Computed values

Ga6PAs2Sb3 (space group Pm), +1.5% uniaxial strain along [001] / PET-MAD-S 1.6 (machine-learned potential) / V/N: 25.4 Å^3/atom
CoRu₃ (space group P-6m2, hexagonal), in the unit cell of CoCu₃ / PBE / electronic density of states near the Fermi level (within about 0.2 eV): 1.101 states/eV per atom / average Fermi velocity: 4.425 10⁵ m/s / spin polarization near the Fermi level: -2.99 %
FeCoSi4 (space group R-3m), at 5 GPa / PBEsol / lattice parameter a: 3.748 angstrom / c: 18.34 angstrom / D_calc: 5.069 g cm⁻³ / average nearest-neighbor distance ⟨dNN⟩: 2.293 angstrom / shortest Si nearest-neighbour distance: 2.293 angstrom / distance from Si to its farthest first-shell neighbor: 2.299 angstrom
PtPdNi₂ (space group Cm, monoclinic), spins antiparallel between neighbouring (100) planes / PBEsol (remark: doubtful) / maximum local spin moment: 0.280 μB